{"compound": "AgCrS2", "space_group": "R3m", "method": "DFT-r2SCAN", "remark": "without LO-TO splitting", "highest Γ-point phonon frequency [cm-1]": 385}